First-principles data

PET-OMat-S (machine-learned potential) gives YTaP2Cl2 in R-3m a single-crystal elastic constant C44 of 25.80 GPa.
MACE-MPA-0 (machine-learned potential) gives Y2SSe2 in P-6m2 (remark: without LO-TO splitting) an ω_max(Γ) of 365 cm-1.
MACE-MPA-0 (machine-learned potential) predicts that NbW3TiN5 in P3m1 has a Voigt–Reuss–Hill shear modulus of 181.5 GPa, a Hill-averaged Young's modulus of 474.2 GPa, a single-crystal elastic constant C11 of 680.8 GPa, a single-crystal elastic constant C12 of 297.4 GPa, a single-crystal elastic constant C13 of 233.3 GPa and a single-crystal elastic constant C33 of 791.0 GPa.
PW91 predicts that defect chalcopyrite CdGa2Te4 (+1% equibiaxial strain in (100)) has a hole effective mass mh* harmonically averaged over directions of 0.204 m_0.
r²SCAN predicts that LiAg2Tl in I4/mmm (remark: doubtful: it includes the strain energy of another functional's geometry) has an enthalpy of formation of -0.09 eV atom⁻¹.
WC predicts that CdZn5SeTe5 in P3m1 (remark: doubtful: it includes the strain energy of another functional's geometry) has an enthalpy of formation of -0.41 eV atom⁻¹.
GGA-PBE gives hcp Hf in P63/mmc (+0.75% biaxial strain in the (10-10) plane) (remark: without LO-TO splitting) an ω_max(Γ) of 99 cm-1.
GGA-PBEsol gives α-LiGaO2 in R-3m (uniaxial [11-20] strain of -1.2%) an energy difference ΔE with respect to the unstrained lattice of 1.274 meV per atom and a uniaxial normal stress (compression negative) of -3.539 GPa.
GGA-PBEsol gives ScAl2N3 in P63mc (+3.38% shear strain between [1-100] and [11-20]) an average nearest-neighbour interatomic distance of 1.919 Å, a d_min(Sc–first shell) of 1.999 Å and a maximum distance from Sc to its first-shell neighbors of 2.143 Å.
PET-OMAD-S (machine-learned potential) gives Sc2V2PtCu in P4/mmm (at 4 GPa) a V/N of 15.4 Å³/atom.
GGA-PBEsol gives In2GaAlS6 in P-6m2 a single-crystal elastic constant C13 of 48.34 GPa, a single-crystal elastic constant C33 of 152.5 GPa, a single-crystal elastic constant C44 of 40.07 GPa, a νH of 0.338, a longitudinal sound speed in the polycrystalline material of 5.429 km s⁻¹ and a polycrystalline transverse sound velocity of 2.686 km s⁻¹.
DFT-LDA predicts that WC-type NbN (under biaxial strain of +1% in the (0001) plane, other dimensions fixed) has a softest optical mode frequency at q = 0 (negative if unstable) of 518.4 cm-1.